We ran r²SCAN, from the optical spectrum on SnW3O9 (tin tungsten oxide) (#191) and found that its free-carrier plasma frequency ωp is 4.33 eV.
When Sr8MnGe (strontium manganese germanide) (#160) (wavelength: 555, thickness: 10) is calculated with r²SCAN, from the optical spectrum, the free-carrier plasma frequency ωp is 1.22 eV.
We ran r²SCAN, from the optical spectrum on Th6AsS4 (#12) and found that its free-carrier plasma frequency ωp is 2.77 eV.
When La4Mg2N4S (#164) is calculated with r²SCAN+rVV10, from the optical spectrum, the free-carrier plasma frequency ωp is 3.58 eV.
When Cu4Zn3Sn intermetallic (#229) is calculated with r²SCAN, from the optical spectrum, the free-carrier plasma frequency ωp is 7.86 eV.
We ran r²SCAN, from the optical spectrum on Li3BeC2 (Cm) and found that its free-carrier plasma frequency ωp is 3.34 eV.
We ran r²SCAN, from the optical spectrum on B2 NiGa (Pm-3m) (wavelength: 633, thickness: 10) and found that its free-carrier plasma frequency ωp is 7.38 eV.
When Ca2LaAgCu2O6 (#123) is calculated with r²SCAN, from the optical spectrum, the free-carrier plasma frequency ωp is 3.97 eV.